Calculated properties

Compound & System & Functional & Remark & Result \\
\hline
gas-phase dissociation ZrCl2(OiPr) → ZrCl2 + OiPr & - & CCSD(T)//ωB97X-D3(BJ) & not checked against measurements & bond strength (BDE, 0 K) 5.53 eV \\
bare Mo(110) surface & band of the rock of CH3 bonded to Pt (the higher in wavenumber of 2 such; one mode per cell) at the reacting site after the step Pt(MeCp)Me3 → Pt(MeCp)Me2* + Me*, simulation cell of 1.1 nm² & r2SCAN+rVV10 & such values missed their lab check in r2SCAN+rVV10; other bonds also changed, which the equation doesn't show; the product may have lower forms & harmonic normal-mode frequency 803 1/cm; vibrational wavenumber in the harmonic approximation with hydrogen exchanged for deuterium 601 1/cm \\
gaseous RuCl3(NH2) & name: amidotrichlororuthenium & G0W0@ωB97X-D3(BJ)//ωB97X-D3(BJ) & not checked against measurements & vertical ionization energy from occupied level 7 (counted from the HOMO, degenerate levels as one) 12.7 eV; vertical ionization energy from occupied level 8 (counted from the HOMO, degenerate levels as one) 12.8 eV; vertical ionization energy from occupied level 9 (counted from the HOMO, degenerate levels as one) 13.4 eV; vertical ionization energy from occupied level 10 (counted from the HOMO, degenerate levels as one) 13.9 eV; vertical ionization energy from occupied level 11 (counted from the HOMO, degenerate levels as one) 14.2 eV; vertical ionization energy from occupied level 12 (counted from the HOMO, degenerate levels as one) 16.1 eV \\
bare β-Si3N4(0001) & surface Si atom (bonded to 3 N, and to O of the adsorbate; 0.3 Å below the adsorbate-free surface's top heavy atom; one of 3 alike) beside intact adsorbed W(CO)6, coverage 0.67 per nm² & r2SCAN ΔSCF on r2SCAN+rVV10 geometries & its lab check passed, but had no case like this; the surface is metastable, as it has a lower form & Si 2p3/2 binding energy (referenced to the vacuum level of the adsorbate-free surface, calibrated to one measured line) 107.46 eV; ΔBE(Si 2p3/2) vs. the substrate peak 0.65 eV; initial-state component of the Si 2p3/2 binding energy shift with respect to the substrate line 0.61 eV; Si 2p3/2 XPS shift due to final-state effects, measured from the substrate's own peak 0.04 eV \\
(Zn, W)-codoped t-Hf$_{0.5}$Zr$_{0.5}$O$_{2}$ (P42/nmc) with dopants on 6.25% and 6.25% of cation sites, respectively & no applied stress, one SQS realization with cell contents Hf$_{14}$Zr$_{14}$Zn$_{2}$W$_{2}$O$_{64}$ & PBEsol & not checked against measurements; the tetragonal cell has distorted in this method & calculated E$_{g}$ (counting any defect levels) 2.84 eV \\
second transition state in the aqueous cleavage of the Mo-N bond of MoO2(OH)-NHMoO2OH (a cluster model of the oxidised surface of a nitride of Mo) by H2O2 (keeping its O-O bond) & 3 further explicit waters, etchant at 1 mol/L, a path on which the metal first binds the new group; at this point: H transfer & B3LYP-D4/C-PCM & - & interatomic distance r(Mo-N) for the bond to the departing group 2.412 Å; imaginary frequency magnitude 407 1/cm \\
amorphous InGaO_x (In/Ga = 1/5) & O atom (bonded to 3 Ga; to 1 In and 2 Ga without the defect; 2.00 Å from the defect) at an O vacancy with one H 3.0 Å away (charge -1; as H on metal; the missing O was bonded to 3 Ga; the metals nearest to the vacant site are Ga at 1.4 Å, Ga at 1.7 Å, Ga at 2.2 Å, Ga at 3.5 Å and Ga at 3.5 Å) & r2SCAN & not checked against measurements; a learned potential made the glass; metals trap two of the electrons, and in HSE06 such forms are almost never as stable as charge +1; includes a lasting rearrangement of the glass; without the cell's charged background, about 0.2 eV higher per unit of positive charge; with the core hole its sign may differ & initial-state chemical shift of the O 1s binding energy from its mean in the defect-free film 0.04 eV; initial-state chemical shift of the O 1s XPS binding energy from the same atom's defect-free value 0.70 eV \\
transition state for diffusion of N into the stepped Ir(211) surface & 7 N adatoms per cell (9.6 per nm²), the least tightly bound one between its lowest-energy adsorbed and absorbed (up to 2.15 Å deep) states, the rest staying on the surface & rev-vdW-DF2 & - & vibrational wavenumber of N in the frozen host (lower of two modes normal to the path) 563 1/cm; higher of the two N vibrational frequencies perpendicular to the path (host atoms fixed) 701 1/cm \\